Formula, Space group, System, Method, Remark, Result
Nb₄W₃Mo₄, -, "(110)-oriented film, around 9 Å in thickness, indices relative to the ordered structure's axes, outermost W exchanged for Ta", LDA, -, DOS near EF (about ±0.2 eV) 0.783 states/eV per atom
Ca₃Ir₂Ge₄, C2/m, "(010) facet, 4.3 Å thick layer", vdW-DF3-opt2, doubtful, DOS near EF (about ±0.2 eV) 0.532 states/eV per atom
Hf₂TaS₃Se₃, R3, -, HSEsol+SOC, -, DOS near EF (about ±0.2 eV) 0.329 states/eV per atom
Ti₂TaAl₃, Cmmm, "(010) facet, 5.9 Å thick layer", MS-B86bl, -, DOS near EF (about ±0.2 eV) 0.942 states/eV per atom
Pt2Zn4AlSi, P-6m2, -, PBEsol, -, DOS near EF (about ±0.2 eV) 0.162 states/eV per atom; arithmetic mean of the Voigt and Reuss shear moduli 53.37 GPa; modulus of elasticity (Hill average) 142.5 GPa; C11 255.4 GPa; C12 148.8 GPa; C13 58.06 GPa
Ag8Sb, I4/mmm, "(110) surface, 12.3 Å film", PBEsol, -, DOS near EF (about ±0.2 eV) 0.332 states/eV per atom
Sr₆AlSb₂, P6̄2m, "(101̄0) facet, 7.5 Å thick layer", r2SCAN, -, DOS near EF (about ±0.2 eV) 0.475 states/eV per atom
CaCu₄Zn₄, I4/m, "(101) facet, 11.4 Å thick layer", LDA, -, DOS near EF (about ±0.2 eV) 0.442 states/eV per atom